When CdI2-type GeI2 ((0001)-plane biaxial strain: +0.75%) is calculated with LDA, the min. optical phonon freq. at Γ (imag. as negative) is 84.50 cm-1.
We ran PET-OMAD-S (machine-learned potential) on K2CdBr2Cl2 (C2/m) (-0.75% biaxial strain in the (001) plane) and found that its min. optical phonon freq. at Γ (imag. as negative) is 50.97 cm-1.
When Ti3Ir2In3 (#189) is calculated with PBEsol, the min. optical phonon freq. at Γ (imag. as negative) is 77.12 cm-1.
We ran PET-OMat-S (machine-learned potential) on AgInSn (#8) and found that its min. optical phonon freq. at Γ (imag. as negative) is 34.64 cm-1.
When Ti3Au (#123) is calculated with BEEF-vdW, the min. optical phonon freq. at Γ (imag. as negative) is 98.41 cm-1.
When HfNb2RuN4 (#156) is calculated with PET-OMat-S (machine-learned potential), the min. optical phonon freq. at Γ (imag. as negative) is -147.9 cm-1.
We ran r²SCAN on SnGeSe4 (Cmmm) and found that its min. optical phonon freq. at Γ (imag. as negative) is -88.09 cm-1.
We ran PBEsol on Hf5Zn (#189) and found that its min. optical phonon freq. at Γ (imag. as negative) is 68.85 cm-1.
We ran HSE06 on anti-CdI2-type Ta2C ((11-20)-plane biaxial strain: +1.6%) and found that its min. optical phonon freq. at Γ (imag. as negative) is 117.5 cm-1.
When W3Mn (#65) is calculated with SevenNet-l3i5 (machine-learned potential) (remark: doubtful: it relaxed to a cell whose proportions differ from the given one's by over 8%), the min. optical phonon freq. at Γ (imag. as negative) is 72.57 cm-1.
When Ti2V3Pd (R-3m) (on the lattice of Ti2V3Ni) is calculated with r²SCAN, the min. optical phonon freq. at Γ (imag. as negative) is 160.1 cm-1.
We ran PBEsol on ScZrIr2 (Fm-3m) and found that its min. optical phonon freq. at Γ (imag. as negative) is 91.99 cm-1.